{"compound": "Sc-doped tetragonal (P42/nmc) ZrO2 with Sc on 6.25% of cation sites and compensating vacancies on 1.56% of O sites", "system": "clamped to the polar phase's (001) plane at 0% biaxial strain, in its own lowest orientation, one quasi-random Zr30Sc2O63 cell", "method": "DFT (PBEsol)", "remark": "not checked against measurements", "mean high-frequency relative permittivity": 5.50}
{"compound": "polar orthorhombic (Pca21) HfO2 with La on 6.25% of the cation sites and Mo on 3.12% of the cation sites", "system": "stress-free, one quasi-random Hf29La2MoO64 cell", "method": "HSE06 hybrid DFT", "remark": "not checked against measurements", "mean high-frequency relative permittivity": 4.46}